{"compound": "NaPuO(PO4)", "space_group": "C2/c", "method": "r2SCAN+U", "volume [Å³ per atom]": 14}
{"compound": "AgAs", "space_group": "P212121", "method": "r2SCAN meta-GGA", "volume [Å³ per atom]": 20}
{"compound": "CdF6FeLi2", "space_group": "P1", "method": "r2SCAN+U", "volume [Å³ per atom]": 11}
{"compound": "CrO6PaTi", "space_group": "P-31c", "method": "r2SCAN+U", "volume [Å³ per atom]": 12}